Simulation summary

ScAsS4 (P-1) | vdW-DF3-opt1 | formation energy: -0.88 eV per atom